Formula	Symmetry	System	Theory	Remark	Result	measured
cubic indium phosphide	F-43m	-	PBEsol	-	calculated bandgap energy 0.57 eV	band gap 1.35 eV (300 K)
(100) ordered Hf₀.₅Ti₀.₅O₂ surface	P-42₁m	9.4 Å thick	LDA	-	calculated bandgap energy 2.93 eV	Hf0.5Ti0.5O2 (orthorhombic, Pbcn): optical gap 3.42 eV (film, as deposited, indirect allowed transition, XPS Hf:Ti 0.48:0.52, optical absorption)
(11-20) LiGaAsI surface	R3m	8.3 Å thick	r2SCAN	-	EA 3.64 eV	-
sillimanite (Al₂SiO₅)	-	P-on-O substitution (next to 1 Si), 1/20 substitution	PBEsol	-	substitutional energy 8.40 eV	-
ordered Hf₀.₅Ti₀.₅N	P4/mmm	-	rev-vdW-DF2	-	cell volume per atom 10.6 Å³ per atom	-
Co₂GaAs	P2₁	-	PBE	doubtful	G_Hill 65.09 GPa; aggregate Young's modulus Y (VRH) 169.3 GPa; ν_VRH 0.301; longitudinal wave velocity of the polycrystalline aggregate 5.140 km s⁻¹; shear sound speed (polycrystalline) 2.744 km s⁻¹; Debye characteristic temperature from elastic data 392.1 K	-
cubic perovskite barium zirconate	-	neutral O vacancy, calculated in a cell of 40 atoms	HSE06	-	calculated largest energy gap near the Fermi level 3.370 eV; cell spin magnetic moment 0.000 μB; largest atomic spin magnetic moment 0.000 μB	undoped BaZrO3 (cubic perovskite, Pm-3m): band gap 5.3 eV
MnSnCl₆	R3	-	rev-vdW-DF2	-	calculated bandgap energy 1.10 eV	-